Sr<sub>9</sub>Ga<sub>20</sub>O<sub>34</sub>Cl<sub>10</sub> in P-3, #147
functional: r2SCANh
calculated band gap: 4.05 eV

CaNb<sub>6</sub>Ga in P4/nmm, #129
functional: DFT (r2SCAN)
calculated band gap: 0.00 eV

Sr3Nb2CS4 in C2/c
functional: DFT (r2SCAN)
calculated band gap: 0.00 eV

OsSbSe in P2<sub>1</sub>/c, #14
functional: G0W0 with spin-orbit coupling
calculated band gap: 1.37 eV

arsenious oxide (As<sub>2</sub>O<sub>3</sub>) in R3m, #160
functional: r2SCAN+U
calculated band gap: 3.79 eV
expt.: As2O3 (monoclinic, P21/c): band gap 4.0 eV

HgTaF<sub>6</sub> in P-1, #2
functional: hybrid DFT (HSE06)
calculated band gap: 4.71 eV

KAg(NO<sub>3</sub>)F in P2<sub>1</sub>2<sub>1</sub>2<sub>1</sub>, #19
functional: hybrid DFT (HSE06)
calculated band gap: 4.16 eV

Li<sub>11</sub>Nb<sub>12</sub>O<sub>36</sub> in P1, #1
functional: DFT (r2SCAN)
calculated band gap: 1.08 eV

Mg<sub>3</sub>Mn<sub>2</sub>Al<sub>3</sub> in P4/mmm, #123
functional: DFT (r2SCAN)
calculated band gap: 0.00 eV

KCuS in I4/mmm, #139
functional: r2SCAN+rVV10
calculated band gap: 1.78 eV

Ba<sub>3</sub>Zn<sub>3</sub>Bi<sub>4</sub> in P6<sub>3</sub>mc, #186
functional: DFT (r2SCAN)
remark: without spin-orbit coupling
calculated band gap: 0.32 eV

MoS2-type rhenium dinitride in P6<sub>3</sub>/mmc, #194
functional: hybrid DFT (HSE06)
calculated band gap: 0.00 eV